Calculations on the (001) surface of tetragonal AgMg₂InTe₄ (No. 121) (a half layer of Mg termination above 2 Te) with r2SCAN+rVV10 yield a surface energy per unit area of 0.56 J/m^2. Calculations on the (110) surface of orthorhombic TaCrMn (No. 74) (CrMn termination above Ta) with r2SCAN yield a workfunction of 4.19 eV. Calculations on Co_Hg in orthorhombic HgBeS₂ (No. 33) with r2SCAN with HSE06 band edges (remark: further charges may be stable) yield a transition level ε(+/0) measured from the VBM of 0.18 eV, a transition level ε(+/0) measured down from the CBM of 2.40 eV, a transition level ε(0/-) measured from the VBM of 2.44 eV and a transition level ε(0/-) measured down from the CBM of 0.13 eV. With r2SCAN, we obtain for the (102) surface of HgBeSe2 (I-42d) (ending in Se over Hg2Be2Se2, from the bulk band edges) a valence band maximum below the vacuum level of 5.86 eV. Calculations on Sb_Mo in orthorhombic molybdenum(VI) oxide (No. 33) (in the growth that favours it most) with r2SCAN with HSE06 band edges yield a charge-state +3 formation energy (EF at the VB maximum) of -0.28 eV, a charge-state +2 formation energy (EF at the VB maximum) of -0.27 eV, a charge-state 0 formation energy (EF at the VB maximum) of 2.48 eV and a charge-state -1 formation energy (EF at the VB maximum) of 3.56 eV. Calculations on a nearest-neighbor B_C–N_C pair in 4H-silicon carbide with r2SCAN yield an association energy (> 0 is attractive) for B_C (q = 0) + N_C (q = +1) -> (B_C-N_C) (q = +1) of 0.14 eV and an association energy (> 0 is attractive) for B_C (q = -1) + N_C (q = +1) -> (B_C-N_C) (q = 0) of 0.52 eV. Calculations on the (110) surface of Ba2CoUO6 (Fm-3m) (ending in half a plane of O over Ba2CoUO2, from the bulk band edges) with HSE06 yield an electron affinity of 3.16 eV. With r2SCAN, we obtain for interstitial In (Inᵢ) diffusion in monoclinic zirconium dioxide (No. 14) (monoclinic, q = +1) a migration barrier within the (1 0 0) plane of 2.11 eV and a 3D migration energy Em (upper bound) of 2.16 eV.